Calculated properties

With rev-vdW-DF2, we obtain for Cd₂Si₂As₃I₃ (space group Cm, monoclinic) (remark: doubtful) a density of states N(E) averaged over approximately E_F ± 0.2 eV of 0.207 states/eV per atom. Calculations on a sheet of MoReTe₄ with DFT (PBE) yield a density of states N(E) averaged over approximately E_F ± 0.2 eV of 0.365 states/eV per atom.